DFT results

Ta2Zn3O8 (C2/c) by r2SCAN => energy above hull 0.0 meV/atom, cohesive energy 5.75 eV/atom, density 7.16 g/cm³, formation energy with spin-orbit coupling -2.436 eV/atom
calcium-ferrite-type CaGa2O4, neutral vacant O site (Va_O), 4c position, (x, y, z) = (0.08, 0.25, 0.57), oxygen-rich environment by r2SCAN => defect formation energy 5.67 eV
In2Pt8As (P4/mmm), (101) surface plane, Pt-terminated, with Pt beneath and, on the other side, Pt-terminated, with In beneath by r2SCAN => mean surface energy 1.68 J/m², mean tensile surface stress averaged over directions 1.4 N/m
zinc blende boron nitride, Pd hopping between interstitial positions, charge state +2, unpaired electrons: 2 by RPA+ on HSE06's orbitals (remark: If the spin changes on the way, to 0 unpaired electrons, the barrier in r2SCAN could be as low as 2.29 eV; In HSE06 the form with 0 unpaired electrons is 0.10 eV lower, and its own barrier is 2.36 eV; The program warned of lost_moment; this method missed its lab check) => migration barrier (in all three dimensions) 2.23 eV